DFT results

IGZO (InGaZnO$_4$) (P2/m, monoclinic), defect pair of aluminum on the gallium site and an oxygen interstitial, Ga and Zn ordered in rows, charge 0, on the O site with 1 Ga at 1.94 Å and 3 In at 2.21 to 2.23 Å, atom: Al with 5 O at 1.83 to 1.90 Å, part of the defect
functional: PBEsol ΔSCF on r²SCAN geometries
remark: such values missed their lab check, which had only other elements
core-level Al 2p binding-energy shift (relative to Al on Ga's site at charge 0): -0.08 eV

amorphous Ta2O5 with 4.7 OH per nm², reaction O-H* + MoO2Cl2 → O-MoO2Cl* + HCl at a full inhibitor layer of trimethoxy(propyl)silane (bound by Si(nPr)(OMe)3 + H* → SiC5H13O2* + CH4O; 1.6 per nm²), less one molecule per cell,, 1.27 nm² cell
functional: rev-vdW-DF2//r²SCAN+rVV10
remark: not checked against measurements; an unconfirmed saddle; one patch of a glass that a learned potential made; the slab has a lower form
transition-state energy (relative to the separated reactants): -0.38 eV
activation barrier (from the adsorbed state): 0.60 eV
shift of the transition-state energy by the inhibitor (inhibited less uninhibited surface, each at its best site): 0.75 eV

bare W(110), reaction Mo(cht)(CO)3 → C10H7MoO3* + H* (by C-H scission; Mo(cht)(CO)3 = tricarbonyl(cycloheptatriene)molybdenum) at a full inhibitor layer of 3-hexyne (bound by hexyne → C6H9* + ½ H2; 3.4 per nm²), 1.48 nm² cell
functional: rev-vdW-DF2//r²SCAN+rVV10
remark: not checked against measurements; the top may be a constrained point on the way into the layer
transition-state energy (relative to the separated reactants): 3.08 eV
shift of the transition-state energy by the inhibitor (inhibited less uninhibited surface, each at its best site): 8.33 eV

a-Ga$_2$O$_3$, O atom (bonded to 3 Ga at 1.85 to 2.09 Å), quenched, defect-free, sample ID 1
functional: LAK on r²SCAN geometries
remark: such values missed their lab check; a learned potential made the glass
quadrupole coupling C_Q of ¹⁷O: 4.71 MHz

thiophene adsorbed on bare NiSi(010), in the setting Pnma, whose b is the shortest axis, coverage 0.89 per nm², intact
functional: r²SCAN+rVV10
remark: not checked against measurements; the thin slab distorts; the surface is metastable, as it has a lower form
adsorption energy (negative if bound): -2.31 eV

gas-phase oxidative addition IrCp(CO) + SiH2Cl2 → IrH(SiHCl2)Cp(CO)
functional: ωB97X-D3(BJ)
reaction entropy at 298 K and 1 bar: -190.6 J/(mol K)
zero-point contribution to the reaction enthalpy: 7.9 kJ/mol

α-cristobalite SiO$_2$(101) with 4.9 Q³ silanols/nm², C atom (in C5H13OSi; bonded to 3 H and Si; one of 2 alike) of the adsorbed product of the step O-SiMe2(NMe2)* + iPrOH → O-SiMe2(OiPr)* + HNMe2 (earlier: SiMe2(NMe2)2 binds at O-H and loses NMe2 as HNMe2), coverage = 0.61/nm2
functional: PBEsol ΔSCF on r²SCAN+rVV10 geometries
remark: not checked against measurements; the product may have lower forms
core-level C 1s binding-energy shift (relative to C bonded to 3 H and Si in gaseous SiMe2(NMe2)2): 0.52 eV

a rearranged form of amorphous Al2O3 with OH, after replacing 1.8 OH per nm² by F, 1.11 nm² cell
functional: r²SCAN+rVV10
remark: one patch of a glass that a learned potential made
mean Bader charge (added F bonded to 1 Al): -0.88 e
mean F-Al bond length (added F bonded to 1 Al): 1.680 Å

the gas-phase reaction SiCl3CH2CHCH2 → CH2CHCH2 + SiCl3
functional: RPBE//PBE0-D3(BJ)
remark: not checked against measurements
reaction enthalpy at 298 K: 252.2 kJ/mol

reactant-side complex (gas-phase ligand exchange, WOCl$_4$ + AlH$_3$ → WH(O)Cl$_3$ + AlH$_2$Cl), 2S+1 = 1
functional: r²SCAN-D4//ωB97X-D3(BJ)
remark: not checked against measurements
enthalpy at 298 K relative to the separated reactants: -104.8 kJ/mol

acetylacetonate dissociation into CH$_3$C(O)CHC(CH$_2$)O and H on the Co/Si-terminated (100) surface of CoSi, acac: acetylacetonate
functional: RPBE//rev-vdW-DF2
remark: not checked against measurements
reaction energy (each species adsorbed separately): 0.13 eV

amorphous In-Ga-Zn oxide (In:Ga:Zn = 1:3:2), O atom (bonded to 1 In and 2 Ga at 1.83 to 2.35 Å), defect-free, quenched sample 4
functional: LAK on r²SCAN geometries
remark: such values missed their lab check; a learned potential made the glass
quadrupole coupling C_Q of ¹⁷O: 4.73 MHz

single gas-phase pair of neutral Rh and Re atoms, best candidate found for the electronic ground state
functional: scalar-relativistic r²SCAN
energy of the next electron configuration found above the lowest (1.6 Å apart): 0.35 eV
energy of the next electron configuration found above the lowest (1.8 Å apart): 0.06 eV
energy of the next electron configuration found above the lowest (2 Å apart): 0.08 eV
energy of the next electron configuration found above the lowest (2.2 Å apart): 0.29 eV

a-InGaO (In:Ga = 1:2), Ga atom (bonded to 4 O; 3.30 Å from the defect) (the lower in shift of 2 such) at an O vacancy (charge +2; the missing O was bonded to 4 Ga; nearest metals Ga at 2.1 Å, Ga at 2.1 Å, Ga at 2.1 Å, Ga at 2.2 Å and Ga at 3.3 Å)
functional: DFT-r2SCAN
remark: not checked against measurements; a learned potential made the glass; without the cell's charged background, about 0.2 eV higher per unit of positive charge; with the core hole its sign may differ
initial-state Ga 1s binding-energy shift (relative to its element's mean in the defect-free film): -0.30 eV
initial-state Ga 1s binding-energy shift (relative to the same atom without the defect): -0.34 eV

molybdenum mononitride (MoN) (Pnma, orthorhombic), copper on the nitrogen site, element-rich limits at μ$_i$ = μ$_i$(pure element) or where a vacancy formation energy reaches zero, other compounds neglected
functional: PBEsol on r²SCAN geometries
remark: not checked against measurements; the perfect host can distort, which makes this less sure
solution energy (Mo-rich, Cu from bulk Cu): 3.41 eV
solution energy (N-rich, Cu from bulk Cu): 4.48 eV

ZrO$_2$ (amorphous), one He atom, lowest-energy interstitial site of one cell, centre 2.2 Å from the nearest pristine host atom, shortest contact with the host He···O 2.33 Å, static configuration
functional: r²SCAN+rVV10
remark: a learned potential made the glass
harmonic wavenumber of the guest with the glass held still (highest mode): 470 cm-1
harmonic wavenumber of the guest with the glass held still (2nd highest mode): 290 cm-1
harmonic wavenumber of the guest with the glass held still (3rd highest mode): 180 cm-1